LaLu3Cr6O24 in P-1; r²SCAN; ΔEf: -2.45 eV/atom
GdAl23GeSi5O48 in P1; r²SCAN (remark: the magnetic order is undecided); total magnetic moment per atom: 0.09 μ_B/atom
W15Ge in Pm-3m; r²SCAN; total magnetic moment per atom: 0.00 μ_B/atom
CuSc5S8 in F-43m; r²SCAN; K0: 80 GPa
ZrVC2(10-11) surface in P63/mmc; r²SCAN; γ_surf: 2.33 J m⁻²
Na3Y4AgSe6S2 in P3m1; r²SCAN; average volume per atom: 25.1 A^3/atom
stannite copper zinc germanium selenide(001) surface; the study of adsorption in HSE06+D4 (starting from r²SCAN's structures); HSE06+D4 adsorption energy of sulfur: 1.04 eV
Zr3C2Bi3 in C2/m; r²SCAN; average volume per atom: 22.4 A^3/atom
GdIn17Ga18As36 in P-4m2; r²SCAN+rVV10; elastic shear modulus: 33 GPa; Young's modulus: 84 GPa
Mo3Te2O15 in Cc; HSE; computed band gap: 2.90 eV
KAc2SbTe2 in P-3m1; r²SCAN+rVV10; density: 6.01 g cm⁻³; signed distance to the hull of all other phases (positive above): 3 meV per atom; atomization energy per atom: 4.40 eV/atom
Rb2NiAs2 in Cmcm, element: Ni; r²SCAN+U+V (U and V by linear response); largest magnetic moment on any atom calculated with r2SCAN+U+V: 0.00 μB
La3YSi4O13 in P-1; r²SCAN; density: 4.96 g cm⁻³; signed distance to the hull of all other phases (positive above): 52 meV per atom; atomization energy per atom: 6.79 eV/atom
MnCu3Sb2 in P4mm; r²SCAN; K0: 85 GPa
NaCaZrTaO6 in P21; r²SCAN; elastic shear modulus: 92 GPa; Young's modulus: 229 GPa
ordered TiOs2Sn0.5Si0.5(211) surface in P4/mmm; r²SCAN; γ_surf: 2.69 J m⁻²
TiMo2O7F2(001) surface in C2/c; r²SCAN+rVV10 (remark: from the mean of two faces 0.7 eV apart; the crystal distorts in a learned potential); VBM depth below vacuum (semi-local functional): 9.06 eV; electron affinity at the semilocal level: 6.94 eV
MgPH in P21/m; HSE; p-type Fermi surface complexity factor calculated with the HSE06 hybrid functional: 3.3; HSE06 hole effective mass along the lightest direction: 0.47 m_0; minimum vertical separation between the two highest valence bands near the VBM (HSE06): 0.00 eV; assured HSE06 complexity factor for holes: 3.3; assured HSE06 hole DOS effective mass: 1.87 m_0
magnesium titanate (MgTiO3) in P21/c; HSE; computed band gap: 4.51 eV; vs measured: MgTiO3 (R-3): band gap = 3.7 eV (298 K)
YRu2Ge2 in I4/mmm; r²SCAN; total magnetic moment per atom: 0.00 μ_B/atom
BaCaN in F-43m; r²SCAN+rVV10; density: 3.80 g cm⁻³; signed distance to the hull of all other phases (positive above): 77 meV per atom; atomization energy per atom: 3.79 eV/atom; Fermi-level density of states: 0.52 per eV per atom
hafnium tungstate (HfW2O8) in P213, ion: O, by: vacancy, directions: 3; a learned potential (on structures that it relaxed and DFT didn't) (remark: here with no correction for the supercell's size); O vacancy migration barrier for 3D diffusion (machine-learning potential): 1.61 eV
BaTa2O6 in Fm-3m; HSE; ΔEf: -3.05 eV/atom
RbNaTaNCl4 in Ama2; r²SCAN+rVV10; total magnetic moment per atom: 0.00 μ_B/atom